Relaxed structures from a DFT study of Al substituting for Si at the coincidence interface of Si-terminated NiSi2(111) with N-terminated TiN(111)

They can include metastable forms and reference structures, such as a clean host or a free molecule. Learned potentials proposed many of the starting structures, and made any amorphous part.

A periodic cell (AlN48Ni36Si71Ti36), relaxed in r2SCAN with the first 45 atoms held:
192
Lattice="9.52 3.2978 0 -7.616 6.5957 0 -0.0159 -0.3525 24.9285" pbc="T T T"
Ti 0.306 1.656 19.233
Ti 2.287 3.661 19.218
Ti -0.454 4.377 19.205
Ti -3.348 4.911 19.335
Ti -6.318 5.461 19.349
Ti 3.211 0.944 19.36
Ti -2.504 2.222 19.355
Ti 8.033 2.756 19.421
Ti 5.094 3.204 19.421
Ti 4.212 5.913 19.357
Ti 1.45 6.527 19.365
Ti -1.447 7.036 19.392
N 1.895 2.041 20.399
N -0.888 2.814 20.391
N 1.159 4.834 20.39
N 4.813 1.485 20.456
N 6.697 3.858 20.46
N -1.688 5.34 20.525
N 0.177 7.631 20.457
N 0.099 0.089 20.561
N -3.789 3.319 20.61
N 3.753 4.257 20.557
N -4.71 5.871 20.609
N 3.059 7.093 20.62
Si -4.98 4.329 21.495
Si 1.004 1.163 21.707
Si -1.187 4.036 21.697
Si 2.369 4.491 21.696
Si 6.536 4.207 22.139
Si 0.58 7.601 22.135
Si -3.011 7.752 22.138
Ni -3.132 3.182 22.677
Ni -4.908 6.486 22.681
Ni 2.627 6.594 22.68
Ni 0.74 3.223 22.897
Ni 8.427 3.162 22.915
Ni 4.562 3.312 22.918
Ni -1.251 6.493 22.939
Si -1.142 2.089 23.432
Si 2.664 2.154 23.442
Si 0.696 5.419 23.445
Si 6.453 2.124 23.494
Si -3.08 5.336 23.52
Si 4.481 5.473 23.521
Si 2.723 8.744 23.526
Si -3.082 3.566 0.056
Si -4.923 6.848 0.059
Si 2.671 6.918 0.06
Si 0.765 3.575 0.18
Si 4.539 3.627 0.197
Si 8.427 3.585 0.193
Si -1.169 6.828 0.21
Ni 2.679 2.432 0.914
Ni -1.18 2.494 0.903
Ni 6.468 2.481 0.902
Ni 0.795 5.805 0.903
Ni -3.073 5.733 0.962
Ni 4.549 5.823 0.958
Ni 2.704 9.082 0.959
Si 0.75 1.393 1.671
Si -4.96 4.686 1.743
Si -1.128 4.682 1.661
Si 2.665 4.662 1.654
Si 6.457 4.687 1.671
Si -3.045 7.949 1.688
Si 0.774 7.988 1.672
Si -1.151 2.487 3.236
Si 2.675 2.461 3.247
Si 6.472 2.478 3.247
Si 0.777 5.781 3.229
Si -3.067 5.763 3.271
Si 4.576 5.806 3.265
Si 2.668 9.086 3.265
Ni 0.743 1.399 3.996
Ni -1.123 4.689 3.977
Ni 2.682 4.663 3.966
Ni 6.48 4.68 3.995
Ni -3.04 7.955 4.024
Ni 0.757 7.973 3.994
Ni -4.972 4.699 4.075
Si -3.029 3.584 4.755
Si 0.765 3.583 4.777
Si 4.598 3.582 4.771
Si 8.377 3.586 4.79
Si -4.993 6.914 4.837
Si -1.132 6.854 4.809
Si 2.651 6.861 4.789
Si 2.699 4.671 6.312
Si 0.749 7.942 6.343
Si -1.126 4.628 6.386
Si -5.002 4.727 6.389
Si 6.554 4.725 6.408
Si -3.054 7.977 6.366
Si 0.659 1.447 6.452
Ni -3.088 3.645 6.988
Ni 0.823 3.643 7.031
Ni 4.612 3.574 7.041
Ni 8.362 3.495 7.052
Ni 2.644 6.838 7.079
Ni -5.008 6.946 7.141
Ni -1.142 6.853 7.11
Si -3.083 5.83 7.83
Si 4.58 5.764 7.801
Si 6.461 2.469 7.893
Si 2.693 2.569 7.936
Si 0.742 5.77 7.949
Si 2.635 9.03 7.906
Ni -1.116 2.468 8.318
Si -2.997 3.683 9.245
Si 0.703 3.619 9.352
Si 8.323 3.555 9.396
Si 4.625 3.602 9.499
Si 2.573 6.729 9.51
Si -1.195 6.899 9.522
Si -5.122 7.095 9.554
Ni 4.689 5.789 10.02
Ni 6.489 2.45 10.147
Ni -3.162 5.954 10.072
Ni 0.467 1.542 10.208
Ni 2.691 2.738 10.224
Ni 0.581 5.715 10.231
Ni 2.544 8.932 10.186
Si -4.921 4.675 10.491
Si -1.421 2.64 10.721
Si 4.575 1.534 11.207
Si -1.449 5.011 11.329
Si 0.53 7.806 11.257
Si 6.473 4.307 11.409
Si 2.319 3.75 12.23
Al 4.267 6.015 12.229
Si 0.404 1.586 12.334
Si -6.238 5.442 12.346
N 4.768 1.556 12.999
N -1.764 5.338 13.042
N 0.192 7.67 13.026
N 6.694 3.84 13.119
N 3.76 4.371 13.117
N 0.228 -0.001 13.16
N 1.891 2.204 13.159
N 1.159 4.78 13.156
N 3.02 7.175 13.167
N -0.767 2.551 13.251
N -3.799 3.188 13.314
N -4.808 5.959 13.256
Ti -0.181 5.964 14.13
Ti -3.094 6.489 14.128
Ti 6.415 2.081 14.168
Ti -2.163 3.71 14.208
Ti 3.622 2.634 14.349
Ti -1.281 0.981 14.37
Ti 5.46 4.821 14.382
Ti 2.598 5.482 14.44
Ti 1.614 8.18 14.39
Ti 1.728 0.521 14.529
Ti 0.687 3.278 14.457
Ti -4.939 4.335 14.496
N -0.569 4.356 15.54
N -1.489 7.06 15.457
N 3.325 1.008 15.588
N 0.378 1.574 15.635
N -2.477 2.109 15.586
N 7.979 2.668 15.58
N 5.163 3.184 15.571
N 2.326 3.774 15.608
N -3.356 4.876 15.563
N 1.326 6.554 15.577
N -6.274 5.443 15.661
N 4.198 5.966 15.654
Ti -1.815 5.433 16.747
Ti 4.844 1.554 16.819
Ti 2.009 2.125 16.844
Ti -0.88 2.666 16.82
Ti -3.737 3.207 16.849
Ti 1.037 4.916 16.809
Ti 0.102 7.639 16.822
Ti 0.079 -0.073 16.872
Ti 6.717 3.751 16.856
Ti 3.896 4.333 16.855
Ti -4.63 5.975 16.856
Ti 2.944 7.107 16.879
N 0.714 3.239 17.99
N -2.14 3.811 18.036
N 1.66 0.468 18.063
N -1.251 1.04 18.078
N 6.431 2.12 18.136
N 3.611 2.621 18.078
N -4.985 4.331 18.106
N 5.467 4.854 18.113
N 2.645 5.426 18.062
N -0.204 6.021 18.056
N -3.05 6.52 18.09
N 1.652 8.194 18.113

A periodic cell (AlN48Ni36Si71Ti36), relaxed in r2SCAN with the first 45 atoms held:
192
Lattice="9.52 3.2978 0 -7.616 6.5957 0 -0.0159 -0.3525 24.9285" pbc="T T T"
Ti 0.306 1.656 19.233
Ti 2.287 3.661 19.218
Ti -0.454 4.377 19.205
Ti -3.348 4.911 19.335
Ti -6.318 5.461 19.349
Ti 3.211 0.944 19.36
Ti -2.504 2.222 19.355
Ti 8.033 2.756 19.421
Ti 5.094 3.204 19.421
Ti 4.212 5.913 19.357
Ti 1.45 6.527 19.365
Ti -1.447 7.036 19.392
N 1.895 2.041 20.399
N -0.888 2.814 20.391
N 1.159 4.834 20.39
N 4.813 1.485 20.456
N 6.697 3.858 20.46
N -1.688 5.34 20.525
N 0.177 7.631 20.457
N 0.099 0.089 20.561
N -3.789 3.319 20.61
N 3.753 4.257 20.557
N -4.71 5.871 20.609
N 3.059 7.093 20.62
Si -4.98 4.329 21.495
Si 1.004 1.163 21.707
Si -1.187 4.036 21.697
Si 2.369 4.491 21.696
Si 6.536 4.207 22.139
Si 0.58 7.601 22.135
Si -3.011 7.752 22.138
Ni -3.132 3.182 22.677
Ni -4.908 6.486 22.681
Ni 2.627 6.594 22.68
Ni 0.74 3.223 22.897
Ni 8.427 3.162 22.915
Ni 4.562 3.312 22.918
Ni -1.251 6.493 22.939
Si -1.142 2.089 23.432
Si 2.664 2.154 23.442
Si 0.696 5.419 23.445
Si 6.453 2.124 23.494
Si -3.08 5.336 23.52
Si 4.481 5.473 23.521
Si 2.723 8.744 23.526
Si -3.085 3.566 0.058
Si -4.926 6.846 0.06
Si 2.667 6.915 0.061
Si 0.761 3.574 0.18
Si 4.536 3.626 0.197
Si 8.425 3.583 0.194
Si -1.172 6.827 0.211
Ni 2.674 2.428 0.909
Ni -1.185 2.491 0.906
Ni 6.466 2.481 0.904
Ni 0.79 5.802 0.907
Ni -3.075 5.735 0.964
Ni 4.546 5.821 0.96
Ni 2.701 9.078 0.96
Si 0.746 1.39 1.671
Si -4.961 4.685 1.745
Si -1.134 4.68 1.666
Si 2.661 4.657 1.652
Si 6.453 4.686 1.677
Si -3.049 7.95 1.69
Si 0.77 7.986 1.674
Si -1.159 2.484 3.24
Si 2.668 2.458 3.244
Si 0.769 5.777 3.235
Si 6.468 2.48 3.252
Si -3.072 5.766 3.276
Si 4.571 5.805 3.268
Si 2.664 9.081 3.268
Ni 0.737 1.394 3.993
Ni -1.135 4.684 3.984
Ni 2.676 4.655 3.959
Ni 6.474 4.681 4.003
Ni -3.047 7.962 4.026
Ni 0.752 7.971 3.996
Ni -4.972 4.7 4.078
Si -3.04 3.58 4.777
Si 0.758 3.579 4.773
Si 4.591 3.587 4.787
Si 8.371 3.584 4.795
Si -4.998 6.913 4.839
Si -1.14 6.855 4.806
Si 2.649 6.853 4.783
Si 2.693 4.668 6.31
Si 0.747 7.931 6.35
Si 0.65 1.437 6.449
Si -1.142 4.619 6.393
Si -5.011 4.721 6.397
Si 6.548 4.727 6.426
Si -3.062 7.987 6.367
Ni -3.107 3.638 7.02
Ni 0.81 3.634 7.021
Ni 8.359 3.488 7.056
Ni 4.61 3.585 7.064
Ni -1.16 6.848 7.101
Ni 2.643 6.824 7.059
Ni -5.016 6.952 7.138
Si -3.099 5.834 7.832
Si 6.462 2.461 7.893
Si 2.682 2.575 7.931
Si 0.725 5.767 7.949
Si 4.563 5.767 7.893
Si 2.636 9.007 7.92
Ni -1.129 2.458 8.316
Si 0.684 3.624 9.334
Si -2.985 3.698 9.273
Si 8.331 3.551 9.402
Si 4.64 3.613 9.502
Si -1.222 6.906 9.507
Al 2.549 6.68 9.577
Si -5.123 7.127 9.551
Ni 6.498 2.444 10.145
Ni -3.182 5.967 10.074
Ni 0.466 1.568 10.206
Ni 2.692 2.777 10.216
Ni 0.477 5.67 10.239
Ni 4.765 5.769 10.175
Ni 2.573 8.988 10.207
Si -4.927 4.692 10.471
Si -1.429 2.636 10.733
Si 4.572 1.542 11.204
Si 0.542 7.77 11.237
Si -1.49 5.008 11.336
Si 6.484 4.293 11.407
Si 2.307 3.779 12.214
Si 0.413 1.591 12.329
Si -6.215 5.464 12.338
Si 4.301 6.019 12.288
N 4.765 1.568 12.995
N 0.206 7.664 13.015
N 6.69 3.842 13.12
N 3.77 4.45 13.077
N -1.782 5.334 13.05
N 3.082 7.138 13.104
N 0.237 -0.004 13.157
N 1.901 2.22 13.151
N -0.765 2.55 13.246
N 1.159 4.788 13.16
N -3.846 3.174 13.274
N -4.799 5.961 13.264
Ti -0.184 5.964 14.127
Ti -3.091 6.496 14.135
Ti 6.424 2.08 14.164
Ti -2.162 3.709 14.216
Ti 3.628 2.634 14.346
Ti -1.276 0.979 14.366
Ti 5.473 4.809 14.408
Ti 1.616 8.181 14.381
Ti 1.73 0.526 14.529
Ti 0.683 3.276 14.451
Ti -4.942 4.35 14.513
Ti 2.593 5.473 14.459
N -0.573 4.355 15.534
N -1.487 7.06 15.455
N 3.328 1.015 15.586
N 0.38 1.575 15.632
N -2.477 2.11 15.583
N 7.985 2.662 15.572
N 5.166 3.178 15.575
N 2.328 3.776 15.604
N -3.355 4.875 15.562
N 1.326 6.557 15.575
N -6.276 5.443 15.654
N 4.198 5.967 15.657
Ti -1.819 5.431 16.743
Ti 4.847 1.558 16.818
Ti 2.012 2.132 16.84
Ti -0.883 2.664 16.816
Ti 1.034 4.915 16.805
Ti 0.104 7.636 16.819
Ti 0.084 -0.076 16.866
Ti -3.738 3.206 16.851
Ti 6.722 3.752 16.851
Ti 3.897 4.335 16.86
Ti -4.63 5.973 16.852
Ti 2.944 7.108 16.881
N 0.712 3.238 17.989
N -2.14 3.81 18.036
N 1.661 0.47 18.062
N -1.248 1.038 18.078
N 6.433 2.12 18.136
N 3.611 2.622 18.078
N -4.984 4.332 18.105
N 5.47 4.852 18.113
N 2.642 5.425 18.061
N -0.206 6.021 18.055
N -3.048 6.522 18.09
N 1.653 8.194 18.112

A periodic cell (AlN48Ni36Si71Ti36), relaxed in r2SCAN with the first 45 atoms held:
192
Lattice="9.52 3.2978 0 -7.616 6.5957 0 -0.0159 -0.3525 24.9285" pbc="T T T"
Ti 0.306 1.656 19.233
Ti 2.287 3.661 19.218
Ti -0.454 4.377 19.205
Ti -3.348 4.911 19.335
Ti -6.318 5.461 19.349
Ti 3.211 0.944 19.36
Ti -2.504 2.222 19.355
Ti 8.033 2.756 19.421
Ti 5.094 3.204 19.421
Ti 4.212 5.913 19.357
Ti 1.45 6.527 19.365
Ti -1.447 7.036 19.392
N 1.895 2.041 20.399
N -0.888 2.814 20.391
N 1.159 4.834 20.39
N 4.813 1.485 20.456
N 6.697 3.858 20.46
N -1.688 5.34 20.525
N 0.177 7.631 20.457
N 0.099 0.089 20.561
N -3.789 3.319 20.61
N 3.753 4.257 20.557
N -4.71 5.871 20.609
N 3.059 7.093 20.62
Si -4.98 4.329 21.495
Si 1.004 1.163 21.707
Si -1.187 4.036 21.697
Si 2.369 4.491 21.696
Si 6.536 4.207 22.139
Si 0.58 7.601 22.135
Si -3.011 7.752 22.138
Ni -3.132 3.182 22.677
Ni -4.908 6.486 22.681
Ni 2.627 6.594 22.68
Ni 0.74 3.223 22.897
Ni 8.427 3.162 22.915
Ni 4.562 3.312 22.918
Ni -1.251 6.493 22.939
Si -1.142 2.089 23.432
Si 2.664 2.154 23.442
Si 0.696 5.419 23.445
Si 6.453 2.124 23.494
Si -3.08 5.336 23.52
Si 4.481 5.473 23.521
Si 2.723 8.744 23.526
Si -3.089 3.561 0.057
Si -4.928 6.84 0.059
Si 2.662 6.91 0.06
Si 0.757 3.567 0.179
Si 4.533 3.62 0.196
Si 8.421 3.578 0.193
Si -1.177 6.82 0.21
Ni 2.672 2.422 0.909
Ni -1.189 2.486 0.904
Ni 6.463 2.474 0.901
Ni 0.785 5.794 0.905
Ni -3.08 5.727 0.965
Ni 4.54 5.815 0.955
Ni 2.697 9.073 0.959
Si 0.742 1.385 1.668
Si -4.967 4.676 1.743
Si -1.139 4.672 1.667
Si 2.656 4.651 1.651
Si 6.447 4.68 1.669
Si -3.051 7.943 1.687
Si 0.766 7.977 1.672
Si 2.662 2.446 3.242
Si -1.167 2.473 3.236
Si 6.462 2.466 3.246
Si 0.76 5.762 3.232
Si -3.08 5.752 3.275
Si 4.559 5.793 3.261
Si 2.656 9.07 3.266
Ni 0.729 1.384 3.991
Ni 2.667 4.642 3.958
Ni -1.143 4.67 3.989
Ni 6.459 4.669 3.991
Ni -3.049 7.949 4.023
Ni 0.746 7.954 3.994
Ni -4.983 4.683 4.076
Si -3.05 3.565 4.774
Si 0.749 3.567 4.777
Si 4.582 3.571 4.782
Si 8.357 3.572 4.772
Si -1.148 6.838 4.81
Si 2.64 6.836 4.784
Si -5.002 6.901 4.825
Si 2.679 4.645 6.305
Si 0.731 7.916 6.34
Si 0.639 1.427 6.441
Si -1.157 4.599 6.4
Si -5.018 4.706 6.387
Si 6.522 4.709 6.406
Si -3.067 7.967 6.364
Ni 8.332 3.48 7.026
Ni -3.126 3.617 7.019
Ni 0.8 3.618 7.032
Ni 4.589 3.564 7.059
Ni -1.164 6.831 7.111
Ni 2.631 6.804 7.07
Ni -5.017 6.937 7.12
Si -3.105 5.812 7.834
Si 2.618 9.017 7.835
Si 6.443 2.448 7.889
Si 2.671 2.548 7.938
Si 0.719 5.743 7.943
Si 4.549 5.737 7.871
Ni -1.139 2.441 8.325
Si -3.029 3.647 9.276
Si 8.305 3.535 9.371
Si 0.685 3.585 9.354
Si 4.608 3.575 9.505
Si 2.542 6.688 9.493
Si -1.21 6.875 9.525
Si -5.136 7.08 9.539
Ni 6.475 2.428 10.142
Ni 4.643 5.745 10.149
Ni -3.178 5.926 10.075
Ni 2.516 8.892 10.065
Ni 0.459 1.502 10.22
Ni 2.675 2.719 10.23
Ni 0.566 5.684 10.228
Si -4.961 4.658 10.431
Si -1.426 2.617 10.723
Si 4.563 1.514 11.211
Si 0.535 7.794 11.242
Si -1.456 4.991 11.331
Si 6.482 4.274 11.411
Si 2.31 3.77 12.216
Si 0.39 1.598 12.347
Al -6.261 5.487 12.281
Si 4.282 6.027 12.301
N 4.773 1.567 13.001
N -1.763 5.335 13.042
N 0.203 7.665 13.016
N 6.688 3.844 13.125
N 3.776 4.428 13.082
N 0.18 0.047 13.201
N 1.896 2.221 13.155
N 1.161 4.784 13.162
N 3.07 7.076 13.153
N -0.776 2.577 13.255
N -3.841 3.171 13.264
N -4.758 5.977 13.309
Ti -0.173 5.966 14.128
Ti -3.082 6.494 14.13
Ti 6.434 2.084 14.169
Ti -2.164 3.713 14.215
Ti 3.63 2.635 14.348
Ti -1.271 0.986 14.371
Ti 5.471 4.812 14.408
Ti 1.634 8.186 14.368
Ti 1.737 0.515 14.507
Ti 0.687 3.28 14.462
Ti -4.946 4.364 14.489
Ti 2.598 5.479 14.454
N -0.571 4.358 15.539
N -1.481 7.064 15.463
N 3.328 1.018 15.591
N 0.383 1.579 15.638
N -2.481 2.118 15.589
N 7.989 2.665 15.572
N 5.167 3.18 15.577
N 2.331 3.771 15.61
N -3.356 4.875 15.564
N 1.33 6.558 15.573
N -6.272 5.445 15.652
N 4.202 5.968 15.659
Ti -1.814 5.436 16.748
Ti 4.852 1.56 16.825
Ti 2.01 2.133 16.848
Ti -0.887 2.67 16.821
Ti 1.038 4.914 16.808
Ti 0.108 7.638 16.821
Ti 0.084 -0.073 16.863
Ti -3.738 3.208 16.856
Ti 6.72 3.757 16.852
Ti 3.896 4.329 16.864
Ti -4.629 5.973 16.85
Ti 2.946 7.107 16.877
N 0.711 3.238 17.991
N -2.142 3.813 18.037
N 1.661 0.469 18.062
N -1.247 1.039 18.078
N 6.436 2.121 18.136
N 3.611 2.619 18.08
N -4.986 4.333 18.106
N 5.47 4.854 18.113
N 2.643 5.426 18.062
N -0.203 6.023 18.056
N -3.048 6.523 18.091
N 1.657 8.195 18.111

A slab (AlN48Ni36Si71Ti36), relaxed in r2SCAN with the first 45 atoms held:
192
Lattice="9.52 3.2978 0 -7.616 6.5957 0 0 0 37.05" pbc="T T F"
Ti 0.306 1.656 12.431
Ti 2.287 3.661 12.417
Ti -0.454 4.377 12.404
Ti -3.348 4.911 12.533
Ti 3.202 8.759 12.548
Ti -2.504 2.222 12.554
Ti 5.094 3.204 12.62
Ti 4.212 5.913 12.556
Ti 1.45 6.527 12.563
Ti -1.447 7.036 12.591
Ti -4.405 7.54 12.559
Ti 0.417 9.352 12.62
N 1.895 2.041 13.598
N -0.888 2.814 13.59
N 1.159 4.834 13.589
N 6.697 3.858 13.659
N -1.688 5.34 13.724
N 0.177 7.631 13.656
N -2.803 8.081 13.655
N 0.099 0.089 13.759
N -3.789 3.319 13.809
N 3.753 4.257 13.755
N -4.71 5.871 13.808
N 3.059 7.093 13.819
Si -4.98 4.329 14.694
Si 1.004 1.163 14.906
Si -1.187 4.036 14.895
Si 2.369 4.491 14.895
Si 6.536 4.207 15.338
Si 0.58 7.601 15.334
Si -3.011 7.752 15.336
Ni -3.132 3.182 15.876
Ni -4.908 6.486 15.88
Ni 2.627 6.594 15.879
Ni 0.74 3.223 16.095
Ni 8.427 3.162 16.114
Ni 4.562 3.312 16.117
Ni -1.251 6.493 16.138
Si -1.142 2.089 16.631
Si 2.664 2.154 16.641
Si 0.696 5.419 16.644
Si -3.08 5.336 16.718
Si 4.481 5.473 16.72
Si -1.163 8.72 16.693
Si 2.723 8.744 16.725
N 1.996 2.124 6.501
N -0.874 2.677 6.5
N -3.728 3.229 6.519
N 6.744 3.774 6.528
N 3.9 4.328 6.516
N 1.041 4.886 6.5
N -1.82 5.434 6.512
N -4.672 5.974 6.518
N 2.944 7.082 6.52
N 0.085 7.636 6.526
N -2.762 8.175 6.526
N 1.986 9.821 6.516
Ti -1.184 1.028 7.331
Ti 3.579 2.681 7.33
Ti 0.721 3.23 7.297
Ti -2.134 3.782 7.318
Ti -4.991 4.329 7.335
Ti 5.485 4.878 7.342
Ti 2.627 5.426 7.322
Ti -0.233 5.98 7.326
Ti -3.09 6.533 7.337
Ti -5.947 7.078 7.322
Ti 1.67 8.173 7.342
Ti -1.183 8.726 7.362
N 0.393 1.575 8.839
N 2.318 3.772 8.839
N -0.547 4.34 8.835
N 5.162 3.218 8.886
N -3.403 4.881 8.879
N -6.265 5.43 8.883
N 7.048 5.429 8.867
N 4.211 5.973 8.883
N 1.366 6.543 8.866
N -1.489 7.083 8.881
N -4.349 7.61 8.865
N 0.394 9.285 8.886
Ti 1.992 2.111 9.978
Ti -0.881 2.685 9.973
Ti 3.898 4.327 10.013
Ti 1.054 4.89 9.973
Ti -1.818 5.434 9.998
Ti -4.674 5.966 10.036
Ti -7.534 6.525 10.013
Ti 5.785 6.53 10.035
Ti 2.951 7.086 10.043
Ti 6.732 3.783 10.066
Ti 0.102 7.642 10.061
Ti -2.766 8.16 10.06
N 0.719 3.228 11.178
N -2.138 3.797 11.239
N 2.64 5.42 11.249
N -5.958 7.066 11.249
N 3.586 2.629 11.268
N -4.992 4.328 11.297
N 8.289 4.347 11.269
N 5.463 4.866 11.301
N -0.192 6.013 11.258
N -3.068 6.52 11.29
N 1.669 8.198 11.3
N -1.183 8.73 11.346
Si -3.104 3.207 18.188
Si -4.941 6.487 18.188
Si 2.653 6.559 18.19
Si 0.741 3.218 18.308
Si 8.413 3.224 18.323
Si 4.516 3.27 18.325
Si -1.186 6.472 18.339
Ni -1.2 2.132 19.037
Ni 2.651 2.071 19.033
Ni 0.776 5.445 19.036
Ni -1.167 8.725 19.022
Ni -3.087 5.376 19.09
Ni 4.523 5.462 19.092
Ni 2.689 8.722 19.099
Si 0.73 1.034 19.814
Si -1.147 4.32 19.797
Si 2.641 4.298 19.788
Si 6.434 4.332 19.807
Si -3.064 7.596 19.805
Si 0.752 7.631 19.798
Si -4.97 4.324 19.874
Si -1.174 2.125 21.376
Si 2.646 2.095 21.368
Si -3.077 5.404 21.4
Si 0.754 5.418 21.364
Si 4.55 5.441 21.399
Si -1.166 8.725 21.368
Si 2.656 8.722 21.408
Ni -1.142 4.325 22.116
Ni 2.651 4.284 22.104
Ni 6.449 4.328 22.136
Ni -3.058 7.611 22.128
Ni 0.728 7.621 22.119
Ni 0.723 1.034 22.154
Ni -4.969 4.332 22.21
Si -3.034 3.222 22.937
Si 0.731 3.221 22.949
Si 4.574 3.219 22.919
Si 8.343 3.226 22.932
Si -1.166 6.496 22.932
Si 2.628 6.496 22.874
Si -4.987 6.554 22.944
Si -4.97 4.35 24.516
Si -1.148 4.268 24.539
Si 2.662 4.289 24.453
Si 6.532 4.358 24.548
Si -3.057 7.624 24.479
Si 0.713 7.584 24.461
Si 0.648 1.078 24.589
Ni 2.619 6.472 25.135
Ni 8.335 3.139 25.202
Ni 4.594 3.22 25.204
Ni -3.075 3.261 25.205
Ni 0.786 3.271 25.239
Ni -1.187 6.502 25.213
Ni -4.971 6.581 25.231
Si 4.554 5.432 25.927
Si 2.649 8.677 25.894
Si 2.669 2.171 26.026
Si -3.091 5.427 26.075
Si 0.717 5.43 26.07
Si -1.164 8.702 26.078
Ni -1.112 2.055 26.569
Si -2.978 3.184 27.535
Si 2.597 6.44 27.502
Si 0.682 3.156 27.608
Si 8.387 3.2 27.56
Si 4.553 3.273 27.569
Si -5.029 6.589 27.611
Al -1.196 6.559 27.656
Ni 4.565 5.496 28.13
Ni 2.652 8.56 28.084
Ni 2.697 2.26 28.301
Ni 6.432 2.236 28.406
Ni -3.185 5.373 28.37
Ni 0.741 5.365 28.382
Ni 0.643 0.997 28.751
Si -1.258 2.086 29.037
Si -1.219 4.438 29.123
Si -3.08 7.619 29.13
Si 0.764 7.657 29.104
Si 2.707 4.438 29.155
Si 4.471 7.591 29.308
Si 6.158 4.322 29.371
Si 2.347 1.081 30.261
Si 2.593 8.943 30.364
Si 4.391 5.442 30.558
